Q: What does DD-PBE0 give for an interstitial H2 molecule in amorphous In-Zn oxide (In:Zn = 5:1) (remark: a learned potential made the glass; not checked against measurements)?
A: The standard deviation over void-adjacent sites of the lowest single-step barrier for H<sub>2</sub> dissociation into a metal-bound H and a hydroxyl in charge state 0 is 0.24 eV and the site-to-site standard deviation of the lowest activation energy for a single H<sub>2</sub> hop (sites beside voids, charge 0) is 0.48 eV.

Task: estimate the DD-PBE0 result for an interstitial H2 molecule in amorphous InGaZnO4 (remark: a learned potential made the glass; not checked against measurements).
Answer: standard deviation over void-adjacent sites of the lowest single-step barrier for H<sub>2</sub> dissociation into a metal-bound H and a hydroxyl in charge state 0 0.15 eV and site-to-site standard deviation of the lowest activation energy for a single H<sub>2</sub> hop (sites beside voids, charge 0) 0.54 eV

Task: estimate the HSE06 (relaxed in HSE06) result for interstitial molecular H<sub>2</sub> in amorphous indium gallium oxide (In:Ga = 1:1) (remark: a learned potential made the glass; not checked against measurements).
Answer: standard deviation over void-adjacent sites of the lowest single-step barrier for H<sub>2</sub> dissociation into a metal-bound H and a hydroxyl in charge state 0 0.11 eV and site-to-site standard deviation of the lowest activation energy for a single H<sub>2</sub> hop (sites beside voids, charge 0) 0.39 eV

Task: estimate the DFT-HSE06 result for interstitial molecular H<sub>2</sub> in amorphous gallium zinc oxide (Ga:Zn = 1:2) (remark: a learned potential made the glass; not checked against measurements).
Answer: standard deviation over void-adjacent sites of the lowest single-step barrier for H<sub>2</sub> dissociation into a metal-bound H and a hydroxyl in charge state 0 0.20 eV and site-to-site standard deviation of the lowest activation energy for a single H<sub>2</sub> hop (sites beside voids, charge 0) 0.32 eV